First-principles data

| compound | symmetry | case | functional | result |
|---|---|---|---|---|
| niobium ditelluride (NbTe$_{2}$) | No. 194 | 2D form, 3 layers | HISS | D(E) averaged from about 0.2 eV below to about 0.2 eV above E$_{F}$ 0.548 states/eV per atom |
| Au$_{8}$Pd$_{2}$Y | No. 12 | - | r²SCAN | formation energy from the elements -0.33 eV/atom |